Computed values

Task: estimate the r²SCAN result for rhombohedral ordered Sr0.25Ca0.75Pd2 (R3m, No. 160).
Answer: intensity reflection coefficient at 450 nm 46 %, intensity reflection coefficient at 550 nm 58 %, intensity reflection coefficient at 633 nm 63 % and intensity reflection coefficient at 650 nm 63 %

Task: estimate the r²SCAN result for hexagonal LaRh3Ga2 (P6/mmm, No. 191).
Answer: intensity reflection coefficient at 450 nm 45 %, intensity reflection coefficient at 550 nm 64 %, intensity reflection coefficient at 633 nm 59 % and intensity reflection coefficient at 650 nm 59 %

Q: What does r²SCAN give for Li17Ag3Sn6 (P31m)?
A: The intensity reflection coefficient at 450 nm is 45 %, the intensity reflection coefficient at 550 nm is 41 %, the intensity reflection coefficient at 633 nm is 43 % and the intensity reflection coefficient at 650 nm is 42 %.

Q: What does r²SCAN give for tetragonal TaCo2Cu (P4/mmm, No. 123)?
A: The intensity reflection coefficient at 450 nm is 62 %, the intensity reflection coefficient at 550 nm is 62 %, the intensity reflection coefficient at 633 nm is 61 % and the intensity reflection coefficient at 650 nm is 63 %.

Task: estimate the r²SCAN result for tetragonal YNb2Ga2 (I4/mmm, No. 139).
Answer: intensity reflection coefficient at 450 nm 53 %, intensity reflection coefficient at 550 nm 50 %, intensity reflection coefficient at 633 nm 42 % and intensity reflection coefficient at 650 nm 41 %

Task: estimate the r²SCAN result for cubic BaSr3Au (Pm-3m, No. 221).
Answer: intensity reflection coefficient at 450 nm 47 %, intensity reflection coefficient at 550 nm 61 %, intensity reflection coefficient at 633 nm 58 % and intensity reflection coefficient at 650 nm 58 %

Task: estimate the r²SCAN result for orthorhombic AgInGa6 (Pmm2, No. 25).
Answer: intensity reflection coefficient at 450 nm 83 %, intensity reflection coefficient at 550 nm 83 %, intensity reflection coefficient at 633 nm 81 % and intensity reflection coefficient at 650 nm 80 %

Q: What does r²SCAN give for tetragonal Y3ScAl4 (P4/mmm, No. 123)?
A: The intensity reflection coefficient at 450 nm is 59 %, the intensity reflection coefficient at 550 nm is 61 %, the intensity reflection coefficient at 633 nm is 62 % and the intensity reflection coefficient at 650 nm is 61 %.

Q: What does r2SCAN+rVV10 give for ZnC (P63/mmc)?
A: The intensity reflection coefficient at 450 nm is 40 %, the intensity reflection coefficient at 550 nm is 20 %, the intensity reflection coefficient at 633 nm is 48 % and the intensity reflection coefficient at 650 nm is 50 %.

Q: What does r²SCAN give for tetragonal Gd2SnH2 (I4/mmm, No. 139)?
A: The intensity reflection coefficient at 450 nm is 51 %, the intensity reflection coefficient at 550 nm is 44 %, the intensity reflection coefficient at 633 nm is 45 % and the intensity reflection coefficient at 650 nm is 45 %.

Task: estimate the r²SCAN result for orthorhombic Ni5Ru (Cmmm, No. 65).
Answer: intensity reflection coefficient at 450 nm 67 %, intensity reflection coefficient at 550 nm 67 %, intensity reflection coefficient at 633 nm 69 % and intensity reflection coefficient at 650 nm 70 %

Q: What does r²SCAN give for Sc4TcTl3 (P4/mmm)?
A: The intensity reflection coefficient at 450 nm is 54 %, the intensity reflection coefficient at 550 nm is 54 %, the intensity reflection coefficient at 633 nm is 52 % and the intensity reflection coefficient at 650 nm is 52 %.